| Formula | Space group | Case | Theory | Remark | Result |
|---|---|---|---|---|---|
| Cu | Fm-3m | solute Bi on the (111) surface, unreconstructed, with the A step (close-packed, with a square microfacet), on the vicinal (557) surface with terraces 12.4 Å wide, one Bi per 7.6 Å of step, relative to Bi in place of a top-layer Cu atom in the terrace's middle | r²SCAN+rVV10 on rescaled PBEsol geometries | not checked against measurements | E$_{site}$ (solute replacing Cu at the step edge) -0.49 eV; site energy of the solute embedded in the lower terrace in place of a top-layer copper atom at the step foot 0.57 eV; energy of the adatom site at the step, with the extra Cu atom at its bulk chemical potential -0.40 eV; site energy as a terrace adatom (extra Cu atom referenced to the bulk) 0.35 eV |
| GaAs | F-43m | interstitial Li at the intrinsic stacking fault on (111), charge +1, relative to its lowest site in the bulk on the polar fault's lower-energy side | r²SCAN (VASP) | not checked against measurements; a relaxation didn't converge; uncertain by about 0.005 eV from the potential step across the fault | site energy E$_{site}$ for a position adjacent to 4 Ga and 6 As, offset 11.1 Å from the middle of the fault toward the cation-polar face 0.139 eV; defect site energy at a distance of 11.9 Å from the central plane of the fault in the anion-face direction (coordination: 4 Ga, 6 As) 0.140 eV |
| cubic C | No. 227 | V on C's site at the intrinsic stacking fault on (111), charge +1, relative to its site in the bulk | r²SCAN (VASP) | not checked against measurements; a lower structure may be missing | site energy at 0.3 Å from the fault center (hexagonal stacking) -0.481 eV; site energy at 1.8 Å from the fault center (hexagonal stacking) 0.148 eV; E$_{seg}$ (cubic stacking, 2.3 Å from the fault midplane) -0.477 eV; E$_{seg}$ (cubic stacking, 3.9 Å from the fault midplane) 0.107 eV; E$_{seg}$ (cubic stacking, 10.1 Å from the fault midplane) 0.000 eV |
| cubic aluminum antimonide AlSb | No. 216 | interstitial Na at the intrinsic stacking fault on (111), charge +1, relative to its lowest site in the bulk on the polar fault's lower-energy side | HSE06 on r²SCAN geometries (VASP) | not checked against measurements; uncertain by about 0.005 eV from the potential step across the fault | site energy E$_{site}$ for a position adjacent to 3 Al and 3 Sb, offset 1.7 Å from the middle of the fault toward the cation-polar face -0.295 eV |
| cubic Mo | No. 229 | solute Pd on the (110) surface, unreconstructed, with the step along [1-11], on the vicinal (5 4 -1) surface with terraces 11.5 Å wide, one Pd per 8.1 Å of step, relative to Pd in place of a top-layer Mo atom in the terrace's middle | r²SCAN+rVV10 on rescaled PBEsol geometries | not checked against measurements | E$_{site}$ (solute replacing Mo at the step edge) -0.34 eV; site energy of the solute embedded in the lower terrace in place of a top-layer molybdenum atom at the step foot 0.65 eV; energy of the adatom site at the step, with the extra Mo atom at its bulk chemical potential -0.31 eV; site energy as a terrace adatom (extra Mo atom referenced to the bulk) 0.05 eV |
| cubic aluminum nitride AlN | No. 216 | Sc on Al's site at the intrinsic stacking fault on (111), charge 0, relative to its site in the bulk | HSE06 on r²SCAN geometries (VASP) | not checked against measurements | segregation energy in a hexagonally stacked layer 0.3 Å from the fault centre towards the cation face -0.056 eV; site energy at 2.2 Å from the fault center toward the anion face (hexagonal stacking) 0.018 eV; site energy at 2.8 Å from the fault center toward the cation face (cubic stacking) -0.092 eV |
| cubic aluminum phosphide AlP | No. 216 | O on P's site at the intrinsic stacking fault on (111), charge +1, relative to its site in the bulk on the polar fault's lower-energy side | PBEsol on rescaled r²SCAN geometries (VASP) | not checked against measurements; uncertain by about 0.005 eV from the potential step across the fault | site energy at 0.4 Å from the fault center toward the anion face (hexagonal stacking) 0.011 eV; segregation energy in a hexagonally stacked layer 2.8 Å from the fault centre towards the cation face -0.032 eV |